Computed values

BaPdCuGa (space group R3m); DFT-PBEsol; elastic constant C13 26.32 GPa; elastic constant C33 84.69 GPa; elastic constant C44 10.74 GPa; Poisson's ratio (Hill average) 0.334; longitudinal speed of sound in a polycrystal 3.527 km/s; transverse speed of sound in a polycrystal 1.760 km/s
Pb₂MgI₆ (space group C2/m, monoclinic), uniaxial [010] strain of +1.5%; r2SCAN+D3(BJ); lowest optical phonon at the zone centre (negative if imaginary) 15.28 cm⁻¹
LiZrNO (space group P-6m2); r2SCAN50; calculated band gap 5.50 eV
Ga₂Co₃Sr (space group P6/mmm, hexagonal); AM05; density of states within about 0.2 eV of the Fermi level 1.256 states/eV per atom; spin polarisation near the Fermi level -56.51 %; largest spin moment on one atom 0.599 μB